Computed values

| Formula | Case | Method | Remark | Log10 of the forward rate constant in s⁻¹ (200 °C) | Log10 of the forward rate constant in s⁻¹ (300 °C) | Log10 of the forward rate constant in s⁻¹ (400 °C) | Log10 of the backward rate constant in s⁻¹ (300 °C) |
|---|---|---|---|---|---|---|---|
| reaction ring-C6* → chain-C6* on Ni/Si-terminated NiSi(111) | chain-C6: a chain of bare carbon atoms, ring-C6: a ring of bare carbon atoms | harmonic transition-state theory on rev-vdW-DF2 | this method missed its lab check on barriers; the surface itself rearranges | -8.6 | -4.6 | -1.7 | 2.1 |
| Mo(NH3)F6* → Mo(NH2)(HF)F5* on the Mo/N-terminated β-Mo2N(001) surface | - | harmonic transition-state theory on r2SCAN+rVV10//rev-vdW-DF2 | the same calculation in rev-vdW-DF2 missed its lab check on barriers; may include the slab's own magnetism; the program warned about an electronic state; only an estimate, as no saddle converged | -4.1 | -1.0 | 1.2 | 6.9 |